DFT results

- Ti6V2Mo (P-1): r2SCAN meta-GGA ρλ product along the least favorable axis 27.8 ×10⁻¹⁶ Ω m²
- orthorhombic La2Mg2In3 (Cmcm, #63): r2SCAN meta-GGA imaginary part of the interband dielectric function at 3 eV 9.7, imaginary part of the interband dielectric function at 5 eV 6.6
- Mg2Zr3Ag2 (Cmmm): r2SCAN meta-GGA real part of the dielectric function at 633 nm -16, imaginary part of the dielectric constant at a wavelength of 633 nm 25
- monoclinic KLiSrBr4 (P2_1/m, #11): r2SCAN+rVV10 volume per atom 30.5 Å³ per atom
- SrMg2Pd (Cmcm): r2SCAN meta-GGA volume per atom 25.4 Å³ per atom
- cubic LuNi7O12 (Im-3, #204): r2SCAN+U electric field gradient (EFG) Vzz at lutetium nuclei 0.00 ×10²¹ V/m², electric field gradient (EFG) Vzz at oxygen nuclei -11.5 ×10²¹ V/m², EFG asymmetry parameter η at the O site 0.31, magnitude of CQ(O) 7.11 MHz, highest-frequency O NQR line 2.09 MHz
- monoclinic NiP5O14 (P2_1/c, #14): r2SCAN+U average Bader volume of Ni 8.6 Å³, average Bader volume of P 2.9 Å³, average Bader volume of O 16.2 Å³
- ScFe4Ge6 (Fmm2): r2SCAN meta-GGA magnetic moment 0.00 μB/atom